Calculated properties

Crystal; Space group; Case; Functional; Remark; Result
cubic indium oxide; -; S dopant on an O site (S(O)), charge +1, spin 1/2, about C1 symmetry, nucleus: In with 5 O at 2.08 to 2.34 Å and 1 S at 2.36 Å, 2.36 Å from the atom with the most spin; r2SCAN on HSE06 geometries; this charge is never the stable one; "¹¹⁵In nuclear quadrupole coupling constant -202 MHz; Voronoi atomic spin population ρ -0.001 electrons"
IGZO; #10; Ag dopant on a Ga site (Ag(Ga)), Ga and Zn ordered in rows, charge -1, spin 1/2, about Cs symmetry, nucleus: In with 6 O at 2.16 to 2.23 Å, 3.68 Å from the atom with the most spin; HSE06 hybrid DFT; -; "¹¹⁵In nuclear quadrupole coupling constant 190 MHz; η 0.32; Voronoi atomic spin population ρ 0.000 electrons; s-projected spin magnetization within the atom's PAW sphere -0.001 electrons"